Simulation summary

Au(001) on BaO-ended BaZrO3(001) (cubic perovskite structure) | r2SCAN+rVV10 with HSE06 band edges | electron barrier 2.34 eV
Sb on BeTe(110) | r2SCAN meta-GGA | interface energy 0.718 J/m²
Fm-3m Xe(100) on I-42m Cu2HgSiTe4(001) | r2SCAN+rVV10 | work of separation 0.191 J/m² | shortest distance across 3.83 Å | interface dipole -0.231 eV
NaF (100)/Ba2ZrS4 (001) interface, fit 2 | r2SCAN+rVV10 with HSE06 band edges | valence offset (film less substrate) -4.28 eV | conduction offset (film less substrate) 3.19 eV
TaNi2 (001)/MgO (100) contact | r2SCAN+rVV10 with HSE06 band edges (remark: this method failed a lab check: a barrier's change between two metals on one substrate) | electron barrier 3.20 eV | hole barrier 3.49 eV
R-3c LaAlO3(10-14) on Fd-3m La2Zr2O7(110) | r2SCAN+rVV10 with HSE06 band edges | valence offset (film less substrate) -0.0388 eV | conduction offset (film less substrate) -0.342 eV
BaSnF6 (11-20)/BaGeF6 (11-20) interface | r2SCAN+rVV10 | work of separation 0.788 J/m² | shortest distance across 2.70 Å | interface dipole 0.275 eV
CaCl2 (100)/GaAs (110) interface, fit 2 | r2SCAN+rVV10 with HSE06 band edges | valence offset (film less substrate) -3.72 eV | conduction offset (film less substrate) 2.02 eV